## tetragonal yttrium tetraboride (space group P4/mbm)
HSE results
D(E) averaged from about 0.4 eV below to about 0.4 eV above EF: 0.085 states/eV per atom

## tetragonal Ti₂Bi (space group I4/mmm)
LDA results
D(E) averaged from about 0.4 eV below to about 0.4 eV above EF: 1.300 states/eV per atom